Computed values

formula & symmetry & case & method & remark & result \\
\hline
zinc-blende ZnS & F-43m, cubic & nearest-neighbor V$_{\mathrm{Zn}}$–Al$_{\mathrm{Zn}}$ pair, charge -1, Cs symmetry, local vibrational mode: the 2nd highest of 5 found about its light atoms & r²SCAN & the defect has a further local mode, which wasn't calculated & proportion of the vibrational mode's kinetic energy localised on the aluminum of the defect 0.57; mode kinetic energy fraction on S at 2.29 Å from the defect Al atom (higher value of 2 such neighbors) 0.20; kinetic energy distribution (KED) fraction for the more weakly contributing of 2 S atoms located 2.29 Å from the defect Al 0.16; vibration angle of the defect's Al atom from a ⟨110⟩ direction 4 degrees \\
diamond (carbon) & - & nearest-neighbor C$_{\mathrm{i}}$–C$_{\mathrm{i}}$ pair, charge state 0, C1 symmetry & PBEsol at r²SCAN's lattice & the defect has a further local mode, which wasn't calculated & smallest bond length r(C–C) in the defect center 1.292 Å; 4th-shortest C-C bond length at the defect 1.384 Å \\
bare tetragonal SrTiO3(001), TiO2-ended & - & ordered monolayer of the amine C10H6F17N (R-NH2 → RNH2*, R = 1H,1H,2H,2H-perfluorodecyl), 3.3 molecules per nm², 1 per cell & rev-vdW-DF2 & this kind of calculation missed its lab check & ML thickness (top atom of uncoated substrate to top atom of film, leaving out H) 12.9 Å \\
amorphous SiO2 with 1.4 free OH per nm² & - & ligand transfer O* + TaF5 → O-TaF4* + F*, which hands F to a top Si atom (originally bonded to 4 O), 1.45 nm² cell & rev-vdW-DF2//r²SCAN+rVV10 & not checked against measurements; one patch of a glass that a learned potential made; other bonds change too; the site is in a strained three-membered ring; the surface is metastable, as it has a lower form & energy change from the separated reactants to the product -1.92 eV \\
amorphous Si2N2O with 1.7 NH2, 3.4 OH and 3.4 NH per nm² & - & C atom (bonded to 3 H and C; one of 2 alike) of intact adsorbed acetone, coverage 0.85 per nm² & r²SCAN ΔSCF on r²SCAN+rVV10 geometries & not checked against measurements; one small patch, and a learned potential made the glass; the surface is metastable, as it has a lower form & C 1s chemical shift with respect to C bonded to 3 H and C in acetone vapor -1.20 eV; initial-state part of the C 1s shift (relative to C bonded to 3 H and C in gaseous acetone) -0.04 eV; final-state (screening) part of the C 1s shift (relative to C bonded to 3 H and C in gaseous acetone) -1.16 eV \\
SiCl4 adsorbed on Si-terminated tetragonal WSi2(112) precovered with 9.6 CO per nm² & - & 1.24 nm² cell & optB88-vdW//rev-vdW-DF2 & the same calculation in rev-vdW-DF2 missed its lab check on clean surfaces; the surface itself rearranges; the layer rearranges into a lower form than its reference; the layer has a lower arrangement that the search missed; the search may have missed a lower arrangement of the layer; may include a further rebuilding of the surface; the layer is metastable & adsorption energy (negative values indicate binding) -0.59 eV; ΔΔE_ads vs. clean surface (positive = weaker binding) -0.07 eV \\
cubic yttrium oxide & - & nearest-neighbor V$_{\mathrm{O}}$–Al$_{\mathrm{Y}}$ pair, charge 0, on the Y site with 6 O at 2.25 to 2.33 Å, atom: Al with 3 O at 1.84 to 1.89 Å, part of the defect & r²SCAN ΔSCF & such values missed their lab check, which had only other elements & Al 2p BE shift referenced to the aluminum-on-yttrium defect with charge 0 -1.08 eV; Al 2p BE shift due to initial-state effects, relative to the Al-on-Y defect at q = 0 -0.13 eV; final-state contribution to the Al 2p core-level shift relative to Al on the Y site in charge state 0 -0.95 eV \\
AlN (aluminum nitride) & - & nearest-neighbor V$_{\mathrm{N}}$–Mg$_{\mathrm{Al}}$ pair, charge -1, spin 1/2, about Cs symmetry, nucleus: Al with 3 N at 1.90 Å, with the most spin & DD-PBE0 on HSE06 geometries & the isotropic part lacks core polarization & isotropic hyperfine parameter a for ²⁷Al 412 MHz; ²⁷Al dipolar hyperfine coupling b (A$_{∥}$ = a$_{iso}$ + 2b) 26.6 MHz \\
HfO$_{2}$ (hafnium oxide) & Pca2$_{1}$, orthorhombic & nearest-neighbor Ti$_{\mathrm{Hf}}$–Sc$_{\mathrm{Hf}}$ pair, charge 0, spin 1/2, about C1 symmetry, nucleus: Ti with 7 O at 1.98 to 2.28 Å, part of the defect, 2.03 Å from the atom with the most spin & DD-PBE0 on HSE06 geometries & a lower, rearranged state exists; the electron may be partly the host's own & N↑ − N↓ in the atom's Voronoi cell -0.033 electrons \\
monoclinic zirconia & - & nearest-neighbor Sr$_{\mathrm{Zr}}$–Nb$_{\mathrm{Zr}}$ pair, charge 0, spin 1/2, about C1 symmetry, nucleus: Zr with 7 O at 1.98 to 2.49 Å, 2.1 Å from the atom with the most spin & PBEsol on HSE06 geometries & this charge is never the stable one; the isotropic part lacks core polarization & anisotropic component (A∥ − A$_{iso}$)/2 of the ⁹¹Zr hyperfine tensor -1.21 MHz \\
amorphous mixed oxide of indium, gallium and zinc in the atomic proportions 4:1:1 & - & O atom (bonded to 4 In; to 3 In and 1 Ga without the defect; 2.52 Å from the defect) at interstitial H (charge -1; as H on metal; nearest metals Ga at 1.6 Å, In at 2.0 Å, In at 3.1 Å, In at 3.3 Å and In at 3.4 Å) & HSE06 on r²SCAN geometries & such values missed their lab check; a learned potential made the glass; usually not the lowest form at this charge; includes a lasting rearrangement of the glass & NQCC C_Q for ¹⁷O -1.60 MHz \\
polar orthorhombic (Pca21) Hf0.5Zr0.5O2 with Ba on 6.25% of the cation sites and compensating vacancies on 3.12% of the O sites & - & (111) film at +2% biaxial strain, one quasi-random Hf15Zr15Ba2O62 cell & r²SCAN+rVV10 & the polar phase is strongly distorted & average anion off-centring along the polar direction, relative to the fluorite sites 0.208 Å \\